Simulation summary

| Formula | Space group | Case | Method | Result | experimental value |
|---|---|---|---|---|---|
| corundum-type indium oxide | R-3c | - | PBE0@PBE | theoretical minimum vertical band gap 3.366 eV | In2O3 (bixbyite, Ia-3): optical gap 3.71 eV |
| (010)-oriented AlGaS3 surface | Cc | thickness t = 6.4 Å | HSE06@PBE | theoretical bandgap 3.29 eV | - |